compound & case & functional & remark & static dielectric constant perpendicular to c at fixed strain & low-frequency dielectric constant for E ∥ c, clamped cell \\
\hline
Mg-V co-doped wurtzite AlN with 33.3% Mg and 16.7% V on the cation sites & relaxed lattice parameters and positions (zero stress), one Al$_{24}$Mg$_{16}$V$_{8}$N$_{48}$ SQS, no configurational averaging & GGA-PBEsol & the gap is narrow, which makes responses unsure & 11.95 & 15.62 \\